r²SCAN+rVV10 predicts that hcp Kr (space group P63/mmc) has a VB1–VB2 splitting of 0.00 eV.
DFT-r2SCAN gives RbAgGeF6 (space group P312) a VB1–VB2 splitting of 0.00 eV.
DFT-r2SCAN predicts that Ca2WO5 (space group P2_1/c) has a VB1–VB2 splitting of 0.00 eV.
r²SCAN+rVV10 gives Ba2YGaS5 (space group P-1) a VB1–VB2 splitting of 0.11 eV.
DFT-r2SCAN predicts that Cu2Al2TeS3 (space group C2) has a VB1–VB2 splitting of 0.08 eV.
DFT-r2SCAN predicts that BiVO4 (space group Pnna) has a VB1–VB2 splitting of 0.02 eV.
r²SCAN+rVV10 gives K2ZrGeS5 (space group Cmc21) a VB1–VB2 splitting of 0.00 eV.
r²SCAN+rVV10 predicts that K3PmSb2Te6 (space group C2/m) has a VB1–VB2 splitting of 0.14 eV.